Calculations on intermetallic Ca5Zn3 (I4/mcm, No. 140) with r2SCAN yield a ρλ along the worst axis of 24.3 ×10⁻¹⁶ Ω m² and a spin polarization of the current of -22 %. With r2SCAN, we obtain for the cesium sodium copper oxide CsNa2CuO2 (I4/mmm, No. 139) an electron effective mass in the ab plane of 0.59 m0 and a c-axis electron effective mass of 0.85 m0. With r2SCAN+rVV10, we obtain for La4PTe2S (P2/m) a mean atomic volume of 29.9 A^3/atom. With r2SCAN+rVV10, we obtain for the niobium palladium selenide NbPdSe5 (Cmcm, No. 63) an imaginary part of the interband dielectric function at 3 eV of 8.8 and an imaginary part of the interband dielectric function at 5 eV of 7.5.